Calculated properties

Formula & Case & Method & Net spin on the atom (in its Voronoi cell) [electrons] \\
\hline
Si & Zrᵢ, charge +2, spin 1, about C3v symmetry, nucleus: Si with 4 Si at 2.33 to 2.36 Å, 4.85 Å from the atom with the most spin, mean of 3 alike & PBEsol on HSE06 geometries & 0.015 \\